Computed values

Nb<sub>2</sub>Pd<sub>4</sub>InGa (space group No. 47) by HSE06 -> formation energy -0.51 eV/atom
Sr<sub>2</sub>PtCd<sub>3</sub>Ga<sub>4</sub> (space group No. 115) by r2SCAN -> formation energy -0.44 eV/atom